Computed values

rhombohedral InGa2B2P5 (R3m); PET-OMAD-S (machine-learned potential); elastic stiffness c44 49.59 GPa; isotropic Poisson ratio (VRH) 0.267; Vickers hardness H_V from an empirical formula 7.852 GPa; longitudinal wave velocity of the polycrystalline aggregate 6.295 km/s; S-wave velocity of the polycrystalline material 3.551 km/s; θ_D from the mean sound velocity 454.3 K
Sc2PdAu (P4/mmm); vdW-DF-cx; ΔH_f -0.86 eV/atom